Calculated properties

Formula	Functional	Remark	Result
the Σ3 (77-5)/(-1 -1 11)[1-10] asymmetric tilt grain boundary in fcc Ir	DFT (r2SCAN)	-	radius of the largest sphere that contains no nucleus 2.10 Å
Σ17 (334) boundary between NaCl-type MgO grains tilted symmetrically about [1$\bar{1}$0]	DFT (r2SCAN)	-	radius of the largest sphere that contains no nucleus 2.04 Å
(10$\bar{1}$2)/(10$\bar{1}$2) symmetric tilt interface with common [1$\bar{2}$10] axis between two grains of hcp Ru	DFT (r2SCAN)	-	radius of the largest sphere that contains no nucleus 1.89 Å
the Σ29 (520)[001] symmetric tilt grain boundary in bcc Mo	DFT (r2SCAN)	-	radius of the largest sphere that contains no nucleus 2.15 Å
Σ41 (540)[001] symmetric tilt grain boundary in bcc W	DFT (r2SCAN)	-	radius of the largest sphere that contains no nucleus 2.03 Å
the Ru-rich antiphase boundary on (2 1 0) with displacement vector 1/2[1 -1 1] in CsCl-type RuAl	DFT (r2SCAN)	-	largest Voronoi-vertex distance to the nearest nucleus 1.74 Å
asymmetric [110] tilt grain boundary in fcc Cu with misorientation angle 12.7° and boundary planes ($\bar{6}$ 6 7)/($\bar{7}$ 7 5)	DFT (r2SCAN)	a lower structure may exist; may depend on the cell's size	largest Voronoi-vertex distance to the nearest nucleus 2.05 Å
asymmetric 46.8° grain boundary (1 -12 8)/(14 -3 2) (Σ19) in fcc Rh	DFT (r2SCAN)	-	largest Voronoi-vertex distance to the nearest nucleus 2.11 Å
(30$\bar{3}$2)-twin boundary in WC-prototype TaN	DFT (r2SCAN)	a lower structure may exist	radius of the largest sphere that contains no nucleus 2.16 Å
the Σ21 (4-21)[11-2] symmetric tilt grain boundary in CsCl-type NiAl	DFT (r2SCAN)	-	radius of the largest sphere that contains no nucleus 2.06 Å
asymmetric 61.9° grain boundary (1 -5 5)/(-7 -1 1) (Σ17) in bcc Nb	DFT (r2SCAN)	may depend on the cell's size	largest Voronoi-vertex distance to the nearest nucleus 2.18 Å
(55$\bar{1}$)/(117)[1$\bar{1}$0] Σ3 asymmetric tilt GB in CsCl-structured IrAl	DFT (r2SCAN)	a lower structure may exist	radius of the largest sphere that contains no nucleus 2.14 Å